DFT results

Cr₃Mn₂V₃ (Pmmm) was studied in r2SCAN+rVV10, where its density of states within about 0.4 eV of the Fermi energy equals 0.545 states/eV per atom. Within optB86b-vdW, In₃La₃NiPt₂ (P31m) (remark: doubtful: the average over energy may be far from the value at the Fermi level itself, and can even change the other way) is found to have a density of states within about 0.4 eV of the Fermi energy of 0.681 states/eV per atom. Within EAM (force field), Ag₅Au₄ (I4/mmm) is found to have an incompressibility of 122 GPa. Within r2SCAN+SOC, Bi₂Hf₃VZr₃ (P31m) is found to have a density of states within about 0.4 eV of the Fermi energy of 0.758 states/eV per atom. Within r2SCAN+D3(BJ), Sb substituting for As (site 1 of 2) in Ga3NPAs (Cm) (1 in 6) is found to have a density of states within about 0.4 eV of the Fermi energy of 0.031 states/eV per atom. BaSrCo4O6 (C2/m) was studied in r2SCAN+rVV10, where its mean atomic volume equals 13.7 Å³/atom. Within HSE12s, neutral Baᵢ in BaBi₂Zn₂ (I4/mmm) (supercell size: 25 atoms) is found to have a density of states within about 0.4 eV of the Fermi energy of 0.293 states/eV per atom. La substituting for Ca (16-fold site) in Ca3Ni7Si2 (C2/m) (1 in 9) was studied in r2SCAN meta-GGA, where its density of states within about 0.4 eV of the Fermi energy equals 0.529 states/eV per atom.